First-principles data

formula, case, functional, remark, "lowest removal energy found among the sites, with any ligands supplied by the surface [eV]"
fluorinated MgO(111) with a bridging-F density of 13.1 nm⁻² and a HF coverage of 4.4 nm⁻², "removal of one surface atom as H2O(g), 0.92 nm² surface cell", HSE06//r2SCAN+rVV10, "not checked against measurements; a rebuilt layer, which a real surface needn't reach; an upper bound", 2.40
"Rh(111) surface carrying 24.1 adsorbed hydrogen atoms per nm², with no termination before adsorption", "removal of one surface atom as RhH(g), 0.75 nm² surface cell", r2SCAN+rVV10, "not checked against measurements; a rebuilt layer, which a real surface needn't reach; an upper bound; r2SCAN+rVV10's magnetism here may be an artefact", 5.31